Computed values

formula & symmetry & case & method & result \\
\hline
Al$_6$SbP$_2$As$_3$ & P31m & - & PBE+D3(BJ) & m$_e$* 0.31 m_0 \\
LiNiAl$_2$ (110) surface & Fm-3m & 4.2 Å thick film & GGA-PBE & calculated band gap 0.00 eV \\